According to HSE06, triclinic magnesium pyrovanadate (-2% biaxial strain in the (010) plane) has a calculated direct gap Eg,dir of 4.318 eV. According to LDA, SrMg7O8 (space group P3m1, #156) has a calculated direct gap Eg,dir of 3.008 eV. At the HSE06 level, Li2TlInI4 (space group P2/m, #10) shows a calculated direct gap Eg,dir of 3.115 eV. According to HSE06, Y2W2S9 (space group P-1, #2) has a calculated direct gap Eg,dir of 1.112 eV. At the LDA level, alpha-quartz germanium(IV) oxide (-3% biaxial strain in the (0001) plane) shows a calculated direct gap Eg,dir of 3.205 eV. In experiments on unstrained GeO2 (hexagonal, quartz type, P3121), the band gap is 6.6 eV. According to HSEsol+SOC, In3BP3Sb (space group Amm2, #38) has a calculated direct gap Eg,dir of 0.808 eV. At the HSE06 level, In2Ga3BP6 (space group Pmm2, #25) shows a calculated direct gap Eg,dir of 1.162 eV. According to RS-DDH, ZnO2 (zinc dioxide) (space group Pa-3, #205) (+1% biaxial strain in the (001) plane) has a calculated direct gap Eg,dir of 5.496 eV.